Computed values

## PbSr<sub>2</sub>BaSb<sub>2</sub>O (space group I4mm)
HSE06 results
density: 5.951 g/cm³
mean distance to the nearest neighbour: 2.822 Å
lattice constant a: 4.997 Å
lattice constant c: 17.42 Å
mean distance from Sr to its nearest neighbour: 2.525 Å
mean distance from Pb to its nearest neighbour: 3.075 Å

## Mg<sub>4</sub>S<sub>3</sub>Te (space group Cm)
r2SCAN results
volume: 25.1 Å³/atom

## Ga<sub>4</sub>Pt<sub>3</sub>Sr (space group P4/mmm)
HSE06 results
energy of formation: -0.82 eV/atom

## Zn<sub>2</sub>Pt<sub>2</sub>Rh<sub>2</sub>VNb (space group C222)
HSE06 results
energy of formation: -0.73 eV/atom